Computed values

ordered RbCd4As2.5P0.5 [Pm, #6] | SevenNet-l3i5 (machine-learned potential) | polycrystalline shear wave velocity 1.574 km s⁻¹ | Debye temperature Θ_D from the average sound velocity 172.0 K
Zn2Cd4SeSTe4 [C2, #5] | Stillinger-Weber (force field) | polycrystalline shear wave velocity 2.029 km s⁻¹ | Debye temperature Θ_D from the average sound velocity 218.8 K
ordered Sr0.625Ca0.375 [I4/mmm, #139] | SevenNet-l3i5 (machine-learned potential) | polycrystalline shear wave velocity 1.592 km s⁻¹ | Debye temperature Θ_D from the average sound velocity 144.2 K
PtPd2Cs2S4 [Fmmm, #69] | PET-MAD-S 1.6 (machine-learned potential) | polycrystalline shear wave velocity 1.381 km s⁻¹ | Debye temperature Θ_D from the average sound velocity 153.1 K